Computed values

According to HSE06 hybrid DFT, a (110)-oriented Ru₃Ta₂La surface (No. 123) (4.4 Å thick) (remark: doubtful: it includes the strain energy of another functional's geometry) has a surface energy σ of 1.97 J m⁻².
At the HISS level, a (112̄0)-oriented HfScN surface (No. 156) (6.4 Å thick) (remark: doubtful: it includes the strain energy of another functional's geometry) shows a surface energy σ of 1.97 J m⁻².
At the GGA-PBEsol level, the (010) surface of Al6PAs5 (Cm) (12.0 Å film) shows a surface energy σ of 0.82 J m⁻².
According to PET-OMat-S (machine-learned potential), the (100) surface of AgCu4Al2 (I4/mmm) (4.5 Å film) has a surface energy σ of 1.44 J m⁻².
At the PET-OMat-S (machine-learned potential) level, a (101̄0)-oriented AgMg₃Ca₂ surface (No. 194) (15.8 Å thick) shows a surface energy σ of 0.61 J m⁻².
According to DFT-LDA, a (101̄0)-oriented D019 Ir₃W surface (4.8 Å thick) (remark: doubtful: it includes the strain energy of another functional's geometry) has a surface energy σ of 3.79 J m⁻².
At the r²SCAN+D3(BJ) level, a (112̄0)-oriented Sn₃CuAu₂ surface (No. 182) (11.1 Å thick) shows a surface energy σ of 0.94 J m⁻².
At the vdW-DF3-opt1 level, a (001)-oriented CoPS surface (No. 14) (13.3 Å thick) (remark: doubtful: it includes the strain energy of another functional's geometry) shows a surface energy σ of 1.29 J m⁻².
At the EAM (force field) level, a (100)-oriented Ni₂CoMo surface (No. 139) (3.5 Å thick) shows a surface energy σ of 1.94 J m⁻².
According to HSE06 hybrid DFT, the (100) surface of Fe2Ir (C2/m) (12.5 Å film) (remark: doubtful: it includes the strain energy of another functional's geometry) has a surface energy σ of 2.62 J m⁻².
According to HSE06 hybrid DFT, a (001)-oriented Ni₂RhNb surface (No. 59) (9.2 Å thick) (remark: doubtful: it includes the strain energy of another functional's geometry) has a surface energy σ of 2.79 J m⁻².
At the GGA-PBEsol level, the (11-20) surface of FeCo6Pd (P3m1) (5.0 Å film) shows a surface energy σ of 2.54 J m⁻².
According to DFT-LDA, a (101)-oriented InRh₃Mg₂ surface (No. 123) (11.9 Å thick) (remark: doubtful: it includes the strain energy of another functional's geometry) has a surface energy σ of 2.05 J m⁻².
According to PBEsol+D3, a (100)-oriented Cu₂LuSi₂ surface (No. 139) (7.7 Å thick) (remark: doubtful: it includes the strain energy of another functional's geometry) has a surface energy σ of 2.30 J m⁻².
According to GGA-PBEsol, a (110)-oriented ZnMoNb₂ surface (No. 123) (6.9 Å thick) has a surface energy σ of 2.42 J m⁻².
At the GGA-PBEsol level, the (001) surface of LaPbO2Cl (P21/m) (15.8 Å film) shows a surface energy σ of 0.39 J m⁻².